compound; space group; system; functional; remark; result; experiment
orthorhombic ordered Si₀.₁₂₅Ge₀.₈₇₅; Pmm2, #25; neutral vacant germanium site (site 2 of 5), 32-atom supercell, Si-rich conditions; rVV10; doubtful: it includes the strain energy of another functional's geometry; E_form 2.11 eV; -
tetragonal HfTiNbN₃; I4mm, #107; (110)-oriented surface, 4.4 Å thick; PBEsol; -; "mean NN distance 2.108 Å; geometric slab thickness excluding atomic radii 2.440 Å; shortest interatomic distance 2.091 Å"; -
hexagonal ScBiO₂S; P6̄m2, #187; neutral vacant scandium site, 30-atom supercell; r2SCAN; -; "average nearest-neighbor outward relaxation at the defect site 0.378 Å; maximum host-atom displacement 0.500 Å"; -
orthorhombic ordered Ge₀.₅Sn₀.₅O₂; Cmmm, #65; -; PBE; -; "calculated max. energy gap near E_F 1.002 eV; calculated energy gap between occupied and unoccupied states 1.002 eV"; -
CdHgZn2S4; P3m1; (11-20) surface, 8.0 Å film; vdW-DF-cx; doubtful: it includes the strain energy of another functional's geometry; surface energy 0.52 J/m2; -
TaWCO; P3m1; (11-20) surface, 7.6 Å film; PBE; -; work function 4.18 eV; -
cubic Ti₄Co₇Ge₆; Im3̄m, #229; -; PBE; -; N(E) within ~0.4 eV of E_F 0.670 states/eV per atom; -
1T-tin disulfide; -; sheet, 2-layer stack; PBE+D3(BJ); -; ionisation energy 6.73 eV; SnS2 (P-3m1): ionisation energy = 6.44 eV (single crystal, 300 K, slight surface contamination, possible band bending, XPS)